First-principles data

## Ce4N2Se3 (space group C2/c, #15)
PBEsol results
a: 12.79 angstrom
lattice constant b: 9.886 angstrom
c-axis lattice parameter: 6.305 angstrom
mass per unit volume: 6.878 g/cm3
⟨dNN⟩: 2.501 angstrom
conventional unit cell angle β: 90.38 deg

## Zr4SnSe5Te5 (space group P3m1, #156), sulfur atom occupying a selenium lattice site (site 5 of 5), 1 out of 20
r2SCAN+D3(BJ) results
a: 3.893 angstrom
c-axis lattice parameter: 32.44 angstrom
average distance from the dopant site to its 3 nearest neighbors: 2.559 angstrom
volumetric strain based on volume per atom: -0.163 %